amorphous InGaZnO₄ quenched at 270 K/ps, O atom (bonded to 3 In and 1 Ga; 3.56 Å from the defect) at an O vacancy (charge +2; the missing O was bonded to 1 In, 1 Ga and 2 Zn; nearest metals In at 2.4 Å, Zn at 2.4 Å, Ga at 2.6 Å, Zn at 3.0 Å and Zn at 3.2 Å); HSE06 on r2SCAN geometries (remark: such values missed their lab check; a learned potential made the glass); quadrupole coupling C_Q of ¹⁷O -2.44 MHz
SiO₂ (amorphous, surface OH: 4.1 nm⁻²), band of the C-H stretch of CH bonded to two C (5 modes per cell) at the reacting site after the step O-H* + SiPh(OMe)3 → O-SiPh(OMe)2* + MeOH, 1.5 nm² supercell; rev-vdW-DF2 (remark: one small patch, and a learned potential made the glass; the product may have lower forms); mean length of the stretching bonds 1.095 Å
bare, unpassivated (0001) surface of the α polymorph of Al₂O₃, Cl atom (in Cl4Nb; bonded to Nb, and to Al of the surface; one of 2 alike) of reacted NbCl5 (split into Cl4Nb (on Al and O) and Cl (on Al)), θ = 0.73 nm⁻²; r2SCAN+rVV10 (remark: other products may be lower); bond length Cl-Nb 2.63 Å; bond length Cl-Al (to the surface) 2.24 Å; height above the adsorbate-free surface's top heavy atom 2.4 Å
CH₃NC + O → CH₂NC + OH reaction with all species adsorbed on Mo(110); optB88-vdW//rev-vdW-DF2 (remark: the same calculation in rev-vdW-DF2 missed its lab check); activation barrier from the separately adsorbed reactants 1.77 eV
CH₂C(C)C(CH₃)CO + O → CHC(C)C(CH₃)CO + OH reaction with all species adsorbed on Ru(10-15); harmonic transition-state theory on optB88-vdW//rev-vdW-DF2 (remark: the same calculation in rev-vdW-DF2 missed its lab check on barriers; the barrier may be far too high, as the path may not begin at the reactant's lowest pose); log10 of the forward rate constant in s⁻¹ (200 °C, per site at unit coverages) -10.6; log10 of the forward rate constant in s⁻¹ (300 °C, per site at unit coverages) -6.4; log10 of the forward rate constant in s⁻¹ (400 °C, per site at unit coverages) -3.4; log10 of the backward rate constant in s⁻¹ (300 °C, per site at unit coverages) -3.3
hydroxylated m-ZrO₂(-111) with 4.5 bridging OH/nm², reaction O-H* + Ru(EtCp)2 → O-Ru(EtCp)* + EtCpH (Ru(EtCp)2 = bis(ethylcyclopentadienyl)ruthenium) at a full inhibitor layer of butylphosphonic acid (bound by BuPO3H2 + OH* → PC4H10O3* + H2O; 4.5 per nm²), 1.33 nm² surface unit cell; HSE06-D3(BJ)//r2SCAN+rVV10 (remark: not checked against measurements; from a constrained structure, not a true saddle; the reference layer relaxed to a lower form); transition-state energy (relative to the separated reactants) 9.53 eV; activation barrier (from the adsorbed state) 10.31 eV; shift of the transition-state energy by the inhibitor (inhibited less uninhibited surface, each at its best site) 8.74 eV
the gas-phase reaction RuF6 + NH3 → RuF5(NH2) + HF; ωB97M-V//PBE0-D3(BJ) (remark: not checked against measurements; the functionals disagree widely; spin-contaminated; the reactants first form a complex; the barrier from the reactants' complex may be much higher); activation enthalpy at 298 K (one step, from separated reactants) -34.3 kJ/mol; Gibbs energy of activation at 298 K and 1 bar (one step, from separated reactants) 1 kJ/mol; Gibbs energy of activation at 500 K and 1 bar (one step, from separated reactants) 25 kJ/mol; Gibbs energy of activation at 700 K and 1 bar (one step, from separated reactants) 49 kJ/mol
aqueous ligand substitution [Zr(OH)₄(H₂O)₂] + C₂H₄O₂ → [Zr(C₂H₃O₂)(OH)₃(H₂O)₂] + H₂O, ligand, in any protonation state: acetate; DLPNO-CCSD(T)/CBS//B3LYP-D4 plus ωB97M-V/SMD solvation with no outer waters (remark: not checked against measurements, and ωB97M-V/SMD's mean absolute error on binding constants is 8.1 log units); log10 of the equilibrium constant at 25 °C 4.6
(Mg, Zr)-codoped w-GaN with Mg on 8.33% and Zr on 8.33% of cation sites, (0001) film, biaxial strain ε = 0%, one quasi-random cation arrangement in a Ga₄₀Mg₄Zr₄N₄₈ cell; PBEsol (remark: the same calculation in r2SCAN+rVV10 missed its lab check); optical permittivity perpendicular to c 6.10; optical permittivity along c 6.31
clean TiN(100) surface, RuO4 adsorbed on a full inhibitor layer of benzotriazole (bound by benzotriazole → C6H4N3* + ½ H2; 5.0 per nm²), less one molecule per cell,, 1.78 nm² surface unit cell; r2SCAN+rVV10 (remark: not checked against measurements; it binds more strongly between the inhibitors; the adsorbed precursor is ionized, so this holds only at about one per cell); molecular adsorption energy (negative if bound) -0.69 eV
MgF2(110), reaction Mg* + 2 F* + pyridine(g) → Mg vacancy + MgF2(py)(g) (py = pyridine) at a top Mg atom (originally bonded to 5 F), 1.58 nm² cell; rev-vdW-DF2//r2SCAN+rVV10 (remark: not checked against measurements); overall reaction energy per atom removed 4.05 eV
L21 CuRh₂Sn; LAK (remark: not checked against measurements); Fermi surface area summed over both spins 22.8 Å⁻²; mean Fermi velocity 7.21 ×10⁵ m/s; density of states at the Fermi level 0.394 states/(eV atom)
hydrogen-passivated (2×1) reconstruction of the germanium (001) surface, outside the reaction site, reaction Ga(CH3)2* + H* → GaCH3* + CH4(g) (elimination from an adsorbed fragment; the group's CH3 leaves with the other site's H) at neighbouring atoms of two dimers in one row (Ge-Ga(CH3)2 and Ge-H), surface cell area 2.56 nm²; rev-vdW-DF2//r2SCAN+rVV10 (remark: not checked against measurements); activation barrier 1.45 eV; reverse barrier (from the adsorbed products) 1.49 eV
In-Ga-Zn oxide (amorphous, 2:1:1 metal atomic ratio), O atom (bonded to 2 In, 1 Ga and 1 Zn at 1.88 to 2.21 Å), sample 4, generated by quenching, no defect introduced; LAK on r2SCAN geometries (remark: such values missed their lab check; a learned potential made the glass); quadrupole coupling C_Q of ¹⁷O 2.96 MHz
single Cr atom on freestanding 1T-HfSe₂ monolayer with two Se vacancies at nearest sites on opposite faces; HSE06+rVV10 on r2SCAN+rVV10 geometries (remark: not checked against measurements; the empty opening is metastable; assumes that the spin changes freely); barrier to pass through the sheet from where it lands 1.13 eV
ionization of [Ta(HPO₄)(OH)₃(H₂O)₂] in water to its conjugate base [Ta(HPO₄)(OH)₄(H₂O)]⁻ and H⁺, ligand, in any protonation state: phosphate; PBE0-D3(BJ)/SMD//B3LYP-D4 with no outer waters and a literature proton hydration energy (remark: the same calculation in ωB97M-V/SMD missed its lab check; the method's mean absolute error on like measurements is 4.1 log units); pKa at 25 °C 2.4
polar orthorhombic (Pca21) ZrO2 with Gd on 6.25% of the cation sites and Nb on 6.25% of the cation sites, stress-free, one quasi-random Zr28Gd2Nb2O64 cell, uniform polarization reversal through the tetragonal structure; HSE06 on r2SCAN+rVV10 geometries (remark: not checked against measurements); switching barrier 25.6 meV per formula unit
the aqueous cleavage of the Si-O bond of Si(OH)2F-OSi(OH)3 (a cluster model of SiO2) by HF2⁻ with NH4⁺, 3 further explicit waters, etchant at 1 mol/L, its parts already together, associative path; LC-ωPBE-D3(BJ)/SMD//B3LYP-D4 (remark: this method missed its lab check); Gibbs energy barrier at 25 °C (largest rise from the reactants or any minimum reached first) 50.1 kJ/mol; log10 of the Eyring rate per bond in s⁻¹ (25 °C, 1 mol/L of preassociated etchant) 4.0
CSi (F-43m, cubic), As on C's site at the coherent twin boundary on (111), twinned by rotation, not reflection, net charge +1; r2SCAN (remark: not checked against measurements); segregation energy (on the site nearest the fault plane, negative if bound, from the side of the polar fault on which the guest's energy is lower) 0.020 eV; segregation energy (on the lowest site near the fault, negative if bound, from the side of the polar fault on which the guest's energy is lower) -0.041 eV
*CH₂CH → *CH₂C + *H over Rh(211); rev-vdW-DF2 (remark: not checked against measurements); reaction energy (each species adsorbed separately) -0.41 eV
In-Ga-Zn oxide (amorphous, 5:1:3 metal atomic ratio), H atom (neighbours Ga at 1.65 Å (which has 3 O), In at 1.98 Å (5 O); nearest O at 2.62 and 2.73 Å) at an O vacancy holding one H (charge -1; as H on metal; the missing O was bonded to 2 In, 1 Ga and 1 Zn; nearest metals Ga at 2.0 Å, In at 2.2 Å, In at 2.2 Å, Zn at 2.3 Å and In at 3.4 Å); HSE06 on r2SCAN geometries (remark: such values missed their lab check, which had only other elements; a learned potential made the glass; it may ionize in a larger cell; metals trap two of the electrons, and in HSE06 such forms are almost never as stable as charge +1); quadrupole coupling C_Q of ²H 0.073 MHz; field-gradient asymmetry η 0.18
Cu_1 on clean MgO(100); transition-state theory on r2SCAN+rVV10 (remark: this method missed its lab check on barriers); rate per path of hopping in the easiest direction (25 °C) 310 s⁻¹; rate per path of hopping in the easiest direction (100 °C) 29000 s⁻¹; rate per path of hopping in the easiest direction (250 °C) 4.9e+06 s⁻¹; rate per path of hopping in the easiest direction (400 °C) 8.5e+07 s⁻¹
Ruddlesden-Popper Sr4Ti3O10, (001) film clamped to the lattice of SrMoO3, space group Aea2, the ideal Ruddlesden-Popper cell's axes a ≤ b; LDA (remark: not checked against measurements); lattice constant a 3.919 Å; lattice constant b 3.919 Å; lattice constant c 27.390 Å; volume per formula unit 210.34 Å³; mean bond angle at the anions that join octahedra 172.7 degrees
regular network Zn-O bond near the interface of a-InGaZnO₄ with an a-HfO₂ overlayer, 0.4 Å into the amorphous HfO2 from interface 1, total charge 0, reaction: Zn-O + H2 → Zn-H + H-O; RPBE + transition-state theory with a kT/h prefactor (remark: one path at one site in one model; the products have a lower arrangement; not checked against measurements); log10 of the zero-point-corrected reverse rate per second (at 125 °C) 10.5; log10 of the zero-point-corrected reverse rate per second (at 400 °C) 11.7